Simulation summary

RPBE ΔSCF on r²SCAN+rVV10 geometries run on TiN(111) with a mixed O/OH termination (O:OH = 2:1) filling all sites of the next N layer, Cl atom (bonded to Ta; one of 4 alike) of intact adsorbed TaCl5, coverage = 1.08/nm2 (remark: not checked against measurements; an idealized termination; a bond of the surface opens) finished: core-level Cl 2p3/2 binding-energy shift (relative to Cl bonded to Ta in gaseous TaCl5, a mean over 5 such atoms, after adding the adsorbate-free surface's work function) = -3.63 eV
PBEsol ΔSCF on r²SCAN+rVV10 geometries run on Si(100)-(2×1):H,OH with one of each on every dimer and all OH along the same edge of the row, Cl atom (bonded to Sn; Cl-Sn 2.34 Å) of intact adsorbed SnCl4, coverage = 0.85/nm2 (remark: not checked against measurements; the surface is metastable, as it has a lower form; at best metastable, as a reacted form is lower; less sure, as electrons probably drifted into a level that the hole pulls down) finished: core-level Cl 2p3/2 binding-energy shift (relative to Cl bonded to Sn in gaseous SnCl4) = -2.90 eV
r²SCAN ΔSCF on r²SCAN+rVV10 geometries run on a-HfO2 with OH coverage of 6.7 nm⁻², Cl atom (bonded to Si; one of 3 alike) of intact adsorbed Si2Cl6, coverage = 0.84/nm2 (remark: not checked against measurements; one small patch, and a learned potential made the glass; at best metastable, as a reacted form is lower) finished: core-level Cl 2p3/2 binding-energy shift (relative to Cl bonded to Si in gaseous Si2Cl6) = -2.59 eV, initial-state part of the Cl 2p3/2 shift (relative to Cl bonded to Si in gaseous Si2Cl6) = -1.77 eV, final-state (screening) part of the Cl 2p3/2 shift (relative to Cl bonded to Si in gaseous Si2Cl6) = -0.82 eV
HSE06 ΔSCF on r²SCAN+rVV10 geometries run on amorphous SiO2 with 4.1 OH per nm², Cl atom (in Cl4W; bonded to W; one of 4 alike) of the adsorbed product of the step O-H* + O-WCl5* → (O)2WCl4* + HCl (earlier: WCl6 binds at O-H and loses Cl as HCl), coverage 0.69 per nm² (remark: not checked against measurements; one small patch, and a learned potential made the glass; the surface is metastable, as it has a lower form; the product may have lower forms; less sure, as electrons probably drifted into a level that the hole pulls down) finished: core-level Cl 2p3/2 binding-energy shift (relative to Cl bonded to W in gaseous WCl6) = -0.95 eV
HSE06 ΔSCF on r²SCAN+rVV10 geometries run on fluorinated hexagonal (wurtzite) ZnO(10-10) with a surface F density of 11.9 nm⁻², Cl atom (bonded to Mo) of intact adsorbed MoO2Cl2, coverage = 0.75/nm2 (remark: not checked against measurements; the surface is metastable, as it has a lower form; partly dissociated, with a bond stretched by over 18%; at best metastable, as a reacted form is lower; a bond of the surface opens) finished: core-level Cl 2p3/2 binding-energy shift (relative to Cl bonded to Mo in gaseous MoO2Cl2) = -1.27 eV
PBEsol ΔSCF on r²SCAN+rVV10 geometries run on hydroxylated α-Al2O3(0001), with 15.3 bridging OH per nm², Cl atom (in Cl2OV; bonded to V; accepting an H bond from O; Cl-V 2.29 Å) of the adsorbed product of the step O-H* + VOCl3 → O-VOCl2* + HCl, coverage 0.73 per nm² (remark: not checked against measurements; the product may have lower forms) finished: core-level Cl 2p3/2 binding-energy shift (relative to Cl bonded to V in gaseous VOCl3) = -4.05 eV